Simulation summary

With r2SCAN molecular dynamics, we obtain for the recoil ejection of Hf from the surface of a-HfO2 with OH at 6.7 per nm², then chlorine-substituted (Cl for OH, 3.3 per nm²) (Hf given momentum along the outward surface normal, 5 Hf-O and 2 Hf-Cl bonds to the rest of the surface, Δz = 3.39 Å below the highest atom, 1.19 nm² cell, 0 K) (remark: not checked against measurements; may be off, as the trajectory didn't conserve energy well; may be lower, as a weaker kick's trajectory was cut short; it passes close to another atom; a learned potential made the glass) an Eth for ejection of Hf as HfCl2(OH)2 of 15.2 eV.